LDA predicts that ScAlTaNbO8 (space group Cm) has an average electron effective mass of 1.11 m₀.